Simulation summary

2H-tungsten disulphide (space group P6_3/mmc, hexagonal), Y at the W position by r²SCAN+rVV10 with HSE06 band edges (remark: a charge may not be stable; less sure for a partly filled d or f shell; this method missed its lab check) -> (3−/2−) thermodynamic transition level above the valence band edge 1.53 eV, (3−/2−) thermodynamic transition level below the conduction band edge 0.05 eV
beta-gallia, Re at the Ga position, 4i Wyckoff site, 6 O neighbours, mean distance 2.00 Å by DD-RSH-CAM (remark: spin-orbit coupling matters here, and is left out; less sure for a partly filled d or f shell; the host's gap may be too wide) -> (2+/3+) thermodynamic transition level above the valence band edge 1.73 eV, (2+/3+) thermodynamic transition level below the conduction band edge 4.02 eV, (+/2+) thermodynamic transition level above the valence band edge 2.46 eV, (+/2+) thermodynamic transition level below the conduction band edge 3.29 eV, (0/+) thermodynamic transition level above the valence band edge 5.42 eV, (0/+) thermodynamic transition level below the conduction band edge 0.33 eV
baddeleyite-type hafnium dioxide, W at the Hf position, spin magnetic moments of 1 and 2 μB in charge states +1 and 0, respectively by HISS (remark: this method missed its lab check) -> (0/+) thermodynamic transition level above the valence band edge 3.89 eV, (0/+) thermodynamic transition level below the conduction band edge 2.68 eV
silicon, substitutional Zr by DD-RSH-CAM (remark: not converged with the cell's size; less sure for a partly filled d or f shell; a charge may not be stable) -> (+/2+) thermodynamic transition level above the valence band edge 0.01 eV, (+/2+) thermodynamic transition level below the conduction band edge 1.08 eV, (0/+) thermodynamic transition level above the valence band edge 0.14 eV, (0/+) thermodynamic transition level below the conduction band edge 0.95 eV
beta-silicon nitride, Si vacancy, ground-state structure at each charge state q by HSE06 (remark: not checked against measurements) -> (2−/−) thermodynamic transition level above the valence band edge 1.67 eV, pressure coefficient of the (-1/-2) charge transition level with respect to the valence band edge 1 meV/GPa, pressure coefficient of the energy separation from the (-1/-2) level up to the CBM 13 meV/GPa
P substituting for Se in free-standing monolayer 1T-ZrSe2 by dielectric-dependent range-separated hybrid r²SCAN (remark: a shallow level, mostly set by the cell's size; depends on the cell's size; one charge is never the lowest in HSE06 (negative U); such values missed their lab check) -> (−/0) thermodynamic transition level above the valence band edge 0.51 eV, (−/0) thermodynamic transition level below the conduction band edge 1.31 eV, vacuum-referenced (0/-1) charge transition level -5.98 eV
molybdenum interstitial in amorphous Zr2Al2O7, energetically preferred site of each cell, arithmetic mean over cells by r²SCAN+rVV10 on r²SCAN geometries (remark: not checked against measurements; a learned potential made the glass) -> (5+/6+) thermodynamic transition level above the valence band edge 0.41 eV, (4+/5+) thermodynamic transition level above the valence band edge 0.98 eV, (3+/4+) thermodynamic transition level above the valence band edge 1.76 eV, (2+/3+) thermodynamic transition level above the valence band edge 2.79 eV, (+/2+) thermodynamic transition level above the valence band edge 3.12 eV, (0/+) thermodynamic transition level above the valence band edge 3.33 eV
Sn substituting for Hf in free-standing monolayer 1T-HfSe2 by rev-vdW-DF2 (remark: such values missed their lab check) -> (−/0) thermodynamic transition level above the valence band edge 0.37 eV, (−/0) thermodynamic transition level below the conduction band edge 0.20 eV, vacuum-referenced (0/-1) charge transition level -5.32 eV, (2−/−) thermodynamic transition level above the valence band edge 0.70 eV, (2−/−) thermodynamic transition level below the conduction band edge -0.13 eV, vacuum-referenced (-1/-2) charge transition level -4.99 eV